Calculated properties

We ran DFT-r2SCAN on VTaC2 (space group R-3m) and found that its tantalum 5d density of states at the Fermi energy per eV per tantalum atom is 0.23, its vanadium 3d density of states at the Fermi energy per eV per vanadium atom is 0.91 and its carbon 2p density of states at the Fermi energy per eV per carbon atom is 0.12.